* cubic double perovskite MgSr2TeO6 (Fm-3m): TPSS theoretical bandgap 2.55 eV
* tetragonal PbZrO2Se (P4mm), -1% (100) biaxial strain: DFT-LDA theoretical bandgap 1.83 eV
* orthorhombic ordered Ge0.5Si0.5O2 (Cmmm), applied [001]–[100] shear of +2.25%: HSE theoretical bandgap 5.12 eV
* monoclinic ordered ZnGe0.5Si0.5N2 (P2_1), applied [001]–[010] shear of +6.75%: GGA-PBEsol theoretical bandgap 2.53 eV